First-principles data

1. MoPO₄ (space group P1̄, #2): r2SCANh formation energy -2.19 eV/atom
2. Mn2HfSi2O9 (space group Cm): r2SCAN+U+rVV10 formation energy -2.77 eV/atom
3. AuRuO₂ (space group R3̄m, #166): DFT-r2SCAN formation energy -0.61 eV/atom
4. Gd₂RuO₅ (space group C2, #5): DFT-r2SCAN formation energy -2.70 eV/atom
5. Ca₂₁Bi₈Br₁₈ (space group Fm3̄m, #225): HSEsol formation energy -1.72 eV/atom
6. V₂SiSe₅ (space group P1̄, #2): r2SCAN+rVV10 formation energy -0.78 eV/atom
7. Co₂NbSn (space group I4/mmm, #139): DFT-PBEsol formation energy -0.15 eV/atom
8. La₂YRuO₆ (space group P2₁/c, #14): DFT-r2SCAN formation energy -3.04 eV/atom